First-principles data

calcium lanthanum aluminum nitride Ca2LaAlN (No. 123), neutral Ca(La), 30-site supercell / DFT-PBEsol / density of states within about 0.4 eV of the Fermi level 0.758 states/eV per atom
Nb4W2SiGe3 (Amm2) / rev-vdW-DF2 / calculated band gap 0.00 eV
HAlSO5 (C2/c), neutral Al vacancy, 32-atom cell / BLYP / net spin moment of the cell 2.998 μB / largest spin moment on one atom 0.566 μB
nickel tantalate(001) surface (No. 136), slab thickness = 9.0 Å / DFT-r2SCAN / net moment 0.22 μB per atom
Ba2TbSbO6(110) surface (No. 225), slab thickness = 6.0 Å / HSEsol / largest spin moment on one atom 5.816 μB
In3N2P (No. 9), Se(P), 1-in-6 replacement / WC / calculated gap between filled and empty levels 0.000 eV
Pb2CdSe3 (P-3m1) / DFT-r2SCAN / volume 27.2 Å³ per atom
Zr4SnSe5Te5 (No. 156), neutral v(Se) (site 2 of 5), 45-site supercell / r2SCAN+D3(BJ) / mean outward shift of the defect site's first shell of neighbours 0.385 Å / largest shift of a host atom 0.408 Å
ordered PuSb0.5P0.5 (No. 123) / DFT-HSE06 / net moment 2.49 μB per atom
FePd2O6, neutral Fe vacancy in a sheet, 36-atom cell / TM / work function 7.31 eV
Ba-Ca-Mg compound Ba3CaMg (No. 63), neutral v(Mg), 30-atom simulation cell, with respect to the elemental phases / DFT-PBEsol / defect formation energy 0.88 eV
lutetium bismuth oxide LuBiO4 (No. 13), (010) slab, slab thickness = 10.8 Å / DFT-PBEsol (remark: doubtful: the cells may differ in a second way, such as a distortion that only some of them made, so their differences needn't come from the stated change) / ionization potential 7.19 eV